DFT results

Formula	Space group	Case	Method	Remark	Result	experimental value
cubic potassium barium phosphide KBaP	F-43m, no. 216	-	GGA-PBEsol	doubtful	mean electronic relative permittivity 6.179; long-wavelength refractive index (mean over directions) 2.486	-
rhombohedral SbGaS3	R3m, no. 160	-	N12	doubtful	mean electronic relative permittivity 11.34; long-wavelength refractive index (mean over directions) 3.368	-
ZnSiN2	R3m	-	GGA-PBEsol	doubtful	mean electronic relative permittivity 6.145; long-wavelength refractive index (mean over directions) 2.479	ZnSiN2 (Pna21): refractive index = 2.205 (film, at 676.4 nm, along c, TE max guided mode, assumed to be n_z)
orthorhombic rubidium gold selenide RbAuSe	Cmcm, no. 63	biaxially strained by +2% in the (001) plane	GGA-PBEsol	-	mean electronic relative permittivity 4.774; long-wavelength refractive index (mean over directions) 2.185	-
Cd4S3Te	Pm	-	r²SCAN	doubtful	mean electronic relative permittivity 6.022; long-wavelength refractive index (mean over directions) 2.454	-
cesium titanium iodide double perovskite	-	-	r²SCAN	doubtful	mean electronic relative permittivity 4.626; long-wavelength refractive index (mean over directions) 2.151	-
SnGe2Si3N8	Cc	-	GAM	-	mean electronic relative permittivity 4.611; long-wavelength refractive index (mean over directions) 2.147	-
NiPbCl6	R-3	-	GGA-PBEsol	doubtful	mean electronic relative permittivity 12.92; long-wavelength refractive index (mean over directions) 3.594	-
tetragonal B4P3As	I-42m, no. 121	uniaxially strained by -3% along [001]	EV93	doubtful	mean electronic relative permittivity 9.297; long-wavelength refractive index (mean over directions) 3.049	-
orthorhombic lanthanum yttrium aluminum oxide LaYAl2O6	Imm2, no. 44	-	GGA-PBEsol	-	mean electronic relative permittivity 4.493; long-wavelength refractive index (mean over directions) 2.120	-
hexagonal aluminum copper silver oxide Al2CuAgO4	P-6m2, no. 187	-	EV93	-	mean electronic relative permittivity 5.475; long-wavelength refractive index (mean over directions) 2.340; birefringence (extraordinary less ordinary index) -0.189	-
orthorhombic Mg2Pb2S3Se	Cmm2, no. 35	-	GGA-PBEsol	doubtful	mean electronic relative permittivity 6.374; long-wavelength refractive index (mean over directions) 2.525	-
Hg2Mg3S4Se	I-4m2	-	GGA-PBEsol	doubtful	mean electronic relative permittivity 6.030; long-wavelength refractive index (mean over directions) 2.455	-
SnMg5Se4Te2	P3m1	-	EV93	-	mean electronic relative permittivity 5.329; long-wavelength refractive index (mean over directions) 2.308	-
cubic cesium cadmium zinc fluoride Cs2CdZnF6	Fm-3m, no. 225	-	HLE16	-	mean electronic relative permittivity 2.163; long-wavelength refractive index (mean over directions) 1.470; birefringence (extraordinary less ordinary index) 0.000	-
YAgSe2	P-421m	-	GGA-PBEsol	doubtful	mean electronic relative permittivity 9.599; long-wavelength refractive index (mean over directions) 3.098	-
trigonal sodium lithium yttrium phosphide NaLi2YP2	P-3m1, no. 164	-	GGA-PBEsol	doubtful	mean electronic relative permittivity 10.96; long-wavelength refractive index (mean over directions) 3.310	-
rhombohedral Rb3NbSeTe3	R3m, no. 160	-	GGA-PBEsol	doubtful	mean electronic relative permittivity 5.194; long-wavelength refractive index (mean over directions) 2.279	-
rhombohedral barium strontium uranium oxide Ba2SrUO6	R-3, no. 148	-	GGA-PBEsol	-	mean electronic relative permittivity 4.253; long-wavelength refractive index (mean over directions) 2.062; birefringence (extraordinary less ordinary index) -0.026	-
MgAu2SiS4	I-42m	-	N12	doubtful	mean electronic relative permittivity 7.174; long-wavelength refractive index (mean over directions) 2.678	-
hexagonal sodium beryllium arsenide NaBeAs	P63/mmc, no. 194	biaxially strained by +2% in the (10-10) plane	GGA-PBEsol	doubtful	mean electronic relative permittivity 8.319; long-wavelength refractive index (mean over directions) 2.884	-
monoclinic ZnSb2SeSCl2	Cm, no. 8	-	GGA-PBEsol	doubtful	mean electronic relative permittivity 8.530; long-wavelength refractive index (mean over directions) 2.921	-
RbKTe5	Cm	-	N12	doubtful	mean electronic relative permittivity 14.98; long-wavelength refractive index (mean over directions) 3.871	-
trigonal indium gallium aluminum nitride InGa2Al3N6	P3m1, no. 156	ε_biax = -2.25% in the (0001) plane, all other strains zero	GGA-PBEsol	doubtful	mean electronic relative permittivity 5.484; long-wavelength refractive index (mean over directions) 2.342	-
orthorhombic zinc metasilicate	Ibam, no. 72	uniaxially strained by +1% along [001]	r²SCAN	-	mean electronic relative permittivity 2.577; long-wavelength refractive index (mean over directions) 1.605	unstrained ZnSiO3 (amorphous): refractive index = 1.65 (at 589 nm)
monoclinic RbUO3Cl	P21/m, no. 11	uniaxially strained by +3% along [100]	SG4	-	mean electronic relative permittivity 3.494; long-wavelength refractive index (mean over directions) 1.869	-
hexagonal GaBr2I	P63/mmc, no. 194	-	GGA-PBEsol	doubtful: it relaxed to a cell whose proportions differ from the given one's by over 8%	mean electronic relative permittivity 5.607; long-wavelength refractive index (mean over directions) 2.368	-
trigonal magnesium cadmium zinc oxide Mg2CdZnO4	P3m1, no. 156	biaxially strained by +1.2% in the (0001) plane	GGA-PBEsol	doubtful	mean electronic relative permittivity 4.448; long-wavelength refractive index (mean over directions) 2.109	-
tetragonal cesium sodium osmium oxide CsNaOsO4	I-4, no. 82	-	GGA-PBEsol	doubtful	mean electronic relative permittivity 2.659; long-wavelength refractive index (mean over directions) 1.631	-
rhombohedral potassium indium iodide KInI3	R-3, no. 148	-	N12	doubtful	mean electronic relative permittivity 5.460; long-wavelength refractive index (mean over directions) 2.337	-
tetragonal CsRbBrI	P4/mmm, no. 123	-3% strain along the [100] axis, no transverse cell relaxation	AM05	-	mean electronic relative permittivity 2.740; long-wavelength refractive index (mean over directions) 1.655	-
monoclinic SbAlCl6	C2/m, no. 12	-	AK13	-	mean electronic relative permittivity 2.428; long-wavelength refractive index (mean over directions) 1.558	-